orthorhombic (Pca2_1) Hf$_{0.5}$Zr$_{0.5}$O$_{2}$(001) ferroelectric capacitor with O-terminated RuO$_{2}$(100) electrodes at zero bias, 8 cation planes thick, ordered alloy, rutile RuO2 strained to fit the film, abrupt single-domain model, polarization counted from cubic fluorite, with 1/2 O removed for each outermost cation at its top interface, polarized away from the top interface
functional: RPBE on r²SCAN+rVV10 geometries
remark: not checked against measurements; an energy is sensitive to spin; the reference film became distorted at an interface; includes any change in the interface's reconstruction
uncorrected energy cost of removing oxygen from the stoichiometric interface, with O$_{2}$ at 0 K as reference: 1.61 eV per O removed

shorted Hf$_{0.5}$Zr$_{0.5}$O$_{2}$-based FeCAP (Pca21 phase, (001) orientation) with CoSi$_{2}$(001) electrodes terminated by silicon, 8 cation planes thick, ordered alloy, fluorite-type CoSi2 strained to fit the film, abrupt single-domain model, polarization counted from cubic fluorite, with 1/2 O removed for each outermost cation at its top interface, polarized toward the top interface
functional: RPBE on r²SCAN+rVV10 geometries
remark: not checked against measurements; the electrode is strained by up to 5.1%; includes any change in the interface's reconstruction
uncorrected energy cost of removing oxygen from the stoichiometric interface, with O$_{2}$ at 0 K as reference: 3.89 eV per O removed

orthorhombic (Pca2_1) HfO$_{2}$(001) ferroelectric capacitor with Ti-terminated TiN(111) electrodes at zero bias, 8 cation planes thick, rock-salt TiN strained to fit the film, abrupt single-domain model, polarization counted from cubic fluorite, with 1/2 O removed for each outermost cation at its top interface, polarized away from the top interface
functional: LDA on r²SCAN+rVV10 geometries
remark: not checked against measurements; includes any change in the interface's reconstruction
uncorrected energy cost of removing oxygen from the stoichiometric interface, with O$_{2}$ at 0 K as reference: 5.94 eV per O removed